Simulation summary

Q: What does r²SCAN+U+rVV10 give for Tl2MnCl2F2 [I4/mmm]?
A: The ⟨V_Bader⟩(Tl) is 26.9 Å3, the ⟨V_Bader⟩(Mn) is 10.5 Å3, the ⟨V_Bader⟩(Cl) is 28.6 Å3 and the ⟨V_Bader⟩(F) is 13.7 Å3.

Q: What does r2SCAN give for Ba2Mg2Zn [C2/c]?
A: The ⟨V_Bader⟩(Ba) is 35.8 Å3, the ⟨V_Bader⟩(Mg) is 27.4 Å3 and the ⟨V_Bader⟩(Zn) is 48.7 Å3.

Q: What does r2SCAN give for Sr2MgAu4Si3 [P-4m2]?
A: The ⟨V_Bader⟩(Sr) is 18.2 Å3, the ⟨V_Bader⟩(Mg) is 6.4 Å3, the ⟨V_Bader⟩(Au) is 27.4 Å3 and the ⟨V_Bader⟩(Si) is 17.7 Å3.

Task: estimate the r2SCAN result for ZrNiC [P-62m].
Answer: ⟨V_Bader⟩(Zr) 11.6 Å3, ⟨V_Bader⟩(Ni) 11.2 Å3 and ⟨V_Bader⟩(C) 11.5 Å3

Q: What does r2SCAN give for tripotassium tetracyanocuprate (K3Cu(CN)4) [R3c]?
A: The ⟨V_Bader⟩(K) is 21.4 Å3, the ⟨V_Bader⟩(Cu) is 13.8 Å3, the ⟨V_Bader⟩(C) is 14.0 Å3 and the ⟨V_Bader⟩(N) is 22.7 Å3.

Task: estimate the r²SCAN+U result for CaMnTeO6 [P-31c].
Answer: ⟨V_Bader⟩(Ca) 12.3 Å3, ⟨V_Bader⟩(Mn) 6.7 Å3, ⟨V_Bader⟩(Te) 8.5 Å3 and ⟨V_Bader⟩(O) 14.0 Å3

Task: estimate the r2SCAN result for Ru2Pt [I4/mmm].
Answer: ⟨V_Bader⟩(Ru) 13.2 Å3 and ⟨V_Bader⟩(Pt) 16.0 Å3

Task: estimate the r²SCAN+rVV10 result for (N2H5)(H2PO4) [P2_12_12_1].
Answer: ⟨V_Bader⟩(P) 2.9 Å3, ⟨V_Bader⟩(O) 16.9 Å3, ⟨V_Bader⟩(N) 13.2 Å3 and ⟨V_Bader⟩(H) 2.2 Å3

Task: estimate the r2SCAN result for La2FeSi3 [Fmmm].
Answer: ⟨V_Bader⟩(La) 22.4 Å3, ⟨V_Bader⟩(Fe) 18.1 Å3 and ⟨V_Bader⟩(Si) 22.6 Å3

Task: estimate the r2SCAN result for Ag2GaAl6 [Immm].
Answer: ⟨V_Bader⟩(Ag) 20.6 Å3, ⟨V_Bader⟩(Ga) 18.7 Å3 and ⟨V_Bader⟩(Al) 14.9 Å3

Q: What does r2SCAN give for RbLiNd2Mo4O16 [C2/c]?
A: The ⟨V_Bader⟩(Rb) is 24.6 Å3, the ⟨V_Bader⟩(Li) is 3.4 Å3, the ⟨V_Bader⟩(Nd) is 16.0 Å3, the ⟨V_Bader⟩(Mo) is 9.9 Å3 and the ⟨V_Bader⟩(O) is 14.9 Å3.

Task: estimate the r²SCAN+rVV10 result for Ba6AsPo2I3 [C2/m].
Answer: ⟨V_Bader⟩(Ba) 31.1 Å3, ⟨V_Bader⟩(As) 48.6 Å3, ⟨V_Bader⟩(Po) 57.7 Å3 and ⟨V_Bader⟩(I) 53.9 Å3

Q: What does r²SCAN+rVV10 give for Sn5Se4S [I4/mmm]?
A: The ⟨V_Bader⟩(Sn) is 23.3 Å3, the ⟨V_Bader⟩(Se) is 29.7 Å3 and the ⟨V_Bader⟩(S) is 27.6 Å3.

Q: What does r2SCAN give for HfFeAs [Pnma]?
A: The ⟨V_Bader⟩(Hf) is 14.1 Å3, the ⟨V_Bader⟩(Fe) is 12.9 Å3 and the ⟨V_Bader⟩(As) is 19.6 Å3.

Q: What does r2SCAN give for CuAuZn2 [I4/mmm]?
A: The ⟨V_Bader⟩(Cu) is 12.5 Å3, the ⟨V_Bader⟩(Au) is 20.0 Å3 and the ⟨V_Bader⟩(Zn) is 11.9 Å3.

Task: estimate the r2SCAN result for Y3AgAu2In3 [P-62m].
Answer: ⟨V_Bader⟩(Y) 16.2 Å3, ⟨V_Bader⟩(Ag) 23.0 Å3, ⟨V_Bader⟩(Au) 30.3 Å3 and ⟨V_Bader⟩(In) 24.5 Å3

Q: What does r2SCAN give for Y3RhO6 [R-3]?
A: The ⟨V_Bader⟩(Y) is 12.7 Å3, the ⟨V_Bader⟩(Rh) is 12.5 Å3 and the ⟨V_Bader⟩(O) is 14.3 Å3.

Q: What does r2SCAN give for Zr3TiN [C2/m]?
A: The ⟨V_Bader⟩(Zr) is 21.2 Å3, the ⟨V_Bader⟩(Ti) is 16.9 Å3 and the ⟨V_Bader⟩(N) is 11.8 Å3.

Q: What does r2SCAN give for SrAg2Ga6 [Immm]?
A: The ⟨V_Bader⟩(Sr) is 20.1 Å3, the ⟨V_Bader⟩(Ag) is 20.0 Å3 and the ⟨V_Bader⟩(Ga) is 21.0 Å3.

Q: What does r²SCAN+rVV10 give for γ-GeTe [Pnma]?
A: The ⟨V_Bader⟩(Ge) is 20.5 Å3 and the ⟨V_Bader⟩(Te) is 32.9 Å3.

Q: What does r²SCAN+rVV10 give for Ni2BiS [Pmma]?
A: The ⟨V_Bader⟩(Ni) is 11.3 Å3, the ⟨V_Bader⟩(Bi) is 26.7 Å3 and the ⟨V_Bader⟩(S) is 20.9 Å3.

Q: What does r²SCAN+U give for LaNp2O6 [P-1]?
A: The ⟨V_Bader⟩(La) is 17.6 Å3, the ⟨V_Bader⟩(Np) is 15.2 Å3 and the ⟨V_Bader⟩(O) is 12.7 Å3.

Q: What does r2SCAN give for Cs3K2IrO6 [C2/m]?
A: The ⟨V_Bader⟩(Cs) is 31.3 Å3, the ⟨V_Bader⟩(K) is 19.3 Å3, the ⟨V_Bader⟩(Ir) is 10.6 Å3 and the ⟨V_Bader⟩(O) is 15.1 Å3.

Q: What does r²SCAN+U give for CsNp(SO4)2 [P2_1/c]?
A: The ⟨V_Bader⟩(Cs) is 34.7 Å3, the ⟨V_Bader⟩(Np) is 18.3 Å3, the ⟨V_Bader⟩(S) is 3.4 Å3 and the ⟨V_Bader⟩(O) is 15.3 Å3.

Task: estimate the r2SCAN result for Nb3NiRu2 [Cmmm].
Answer: ⟨V_Bader⟩(Nb) 13.7 Å3, ⟨V_Bader⟩(Ni) 14.0 Å3 and ⟨V_Bader⟩(Ru) 18.3 Å3

Q: What does r2SCAN give for Zr2Mo [Cmcm]?
A: The ⟨V_Bader⟩(Zr) is 18.2 Å3 and the ⟨V_Bader⟩(Mo) is 24.7 Å3.

Q: What does r²SCAN+U give for elpasolite Cs2NaUCl6?
A: The ⟨V_Bader⟩(Cs) is 41.3 Å3, the ⟨V_Bader⟩(Na) is 8.8 Å3, the ⟨V_Bader⟩(U) is 21.2 Å3 and the ⟨V_Bader⟩(Cl) is 36.0 Å3.

Task: estimate the r2SCAN result for BaLaCuO2(BO3) [P4bm].
Answer: ⟨V_Bader⟩(Ba) 22.3 Å3, ⟨V_Bader⟩(La) 17.3 Å3, ⟨V_Bader⟩(Cu) 10.0 Å3, ⟨V_Bader⟩(B) 1.5 Å3 and ⟨V_Bader⟩(O) 13.1 Å3

Task: estimate the r2SCAN result for K2UTiO6 [Fm-3m].
Answer: ⟨V_Bader⟩(K) 16.2 Å3, ⟨V_Bader⟩(U) 13.9 Å3, ⟨V_Bader⟩(Ti) 7.0 Å3 and ⟨V_Bader⟩(O) 13.5 Å3

Q: What does r2SCAN give for Hf3Ni2AuZn3 [P-62m]?
A: The ⟨V_Bader⟩(Hf) is 14.2 Å3, the ⟨V_Bader⟩(Ni) is 17.6 Å3, the ⟨V_Bader⟩(Au) is 21.8 Å3 and the ⟨V_Bader⟩(Zn) is 14.7 Å3.

Q: What does r2SCAN give for NaCaBiO3 [C2/c]?
A: The ⟨V_Bader⟩(Na) is 8.1 Å3, the ⟨V_Bader⟩(Ca) is 11.7 Å3, the ⟨V_Bader⟩(Bi) is 18.3 Å3 and the ⟨V_Bader⟩(O) is 16.0 Å3.

Task: estimate the r2SCAN result for TiMn3Rh4 [P4/mmm].
Answer: ⟨V_Bader⟩(Ti) 8.9 Å3, ⟨V_Bader⟩(Mn) 10.7 Å3 and ⟨V_Bader⟩(Rh) 18.2 Å3